First-principles data

(310) AgCdInS3 surface [C2221] by r2SCAN => surface formation energy 0.46 J/m^2
(221) ZrMn4Si2 surface [P42/mnm] by r2SCAN => surface formation energy 1.87 J/m^2
(321) A15 Nb3Ir surface by r2SCAN => surface formation energy 2.87 J/m^2
(131) Nd3FeO6 surface [Cmc21] by r2SCAN+U (remark: may be polar) => surface formation energy 1.22 J/m^2
(331) NaCaP surface [F-43m] by r2SCAN (remark: may be polar) => surface formation energy 0.64 J/m^2
(10-13) Tb surface [P63/mmc] by r2SCAN+rVV10 => surface formation energy 1.19 J/m^2
IrCuB [Fdd2], (210) surface by r2SCAN => surface formation energy 2.02 J/m^2
(132) Mg4ZnSe5 surface [I-4] by r2SCAN+rVV10 => surface formation energy 0.62 J/m^2
(30-1) Zn2Si2AsP3 surface [C2] by r2SCAN => surface formation energy 0.95 J/m^2
(211) SrCu3Ru4O12 surface [Im-3] by r2SCAN => surface formation energy 1.53 J/m^2
Ba3MgTaNbO9 [P3m1], (01-12) surface by r2SCAN => surface formation energy 1.00 J/m^2
(010) Sc4BS3 surface [Cmmm] by r2SCAN => surface formation energy 0.91 J/m^2
(001) NaBa4Cd3 surface [P4/mmm] by r2SCAN => surface formation energy 0.24 J/m^2
Ca2MnSnO6 [P21/c], (010) surface by r2SCAN+U => surface formation energy 1.45 J/m^2
YAgSb [F-43m], (111) surface by r2SCAN+rVV10 => surface formation energy 0.63 J/m^2
(102) BeCdSn2As4 surface [I-42m] by r2SCAN+rVV10 => surface formation energy 0.80 J/m^2
(100) CaNdCoO4 surface [I4mm], no spin by r2SCAN+U => surface formation energy 1.48 J/m^2
(011) La3IrSn surface [Pnma] by r2SCAN => surface formation energy 0.83 J/m^2
(11-2) La2Al7 surface [C2/m] by r2SCAN (remark: perhaps lowered by a distortion) => surface formation energy 0.89 J/m^2
(10-10) PbBAsO5 surface [P31] by r2SCAN => surface formation energy 0.42 J/m^2
(11-2) BaCaFeN2 surface [C2/m] by r2SCAN => surface formation energy 0.69 J/m^2
PbMn2Cl6 [P-31m], (11-22) surface by r2SCAN+U+rVV10 => surface formation energy 0.34 J/m^2
(103) Hf2Ni3P3 surface [Pnma], no spin by r2SCAN (remark: perhaps lowered by a distortion) => surface formation energy 1.66 J/m^2
(100) Hg2ZnSe2S surface [Cmc21] by r2SCAN+rVV10 => surface formation energy 0.30 J/m^2